Simulation summary

When CdCN2 in R-3m ([11-20]–[1-100] shear strain: +2.4%) is calculated with HSE06 (remark: without LO-TO splitting), the highest zone-center phonon frequency is 2058 cm⁻¹. When HfZr2TiN2 in Amm2 is calculated with GGA-PBEsol (remark: without LO-TO splitting), the highest zone-center phonon frequency is 573 cm⁻¹. We ran LDA on ordered GaP0.25Sb0.75 in R3m and found that its density of states within about 0.2 eV of the Fermi level is 0.042 states/eV per atom. When T′-La2PdO4 in I4/mmm (on the lattice of La2CuO4) is calculated with r²SCAN, the lowest optical phonon at the zone centre (negative if imaginary) is -113.0 cm⁻¹.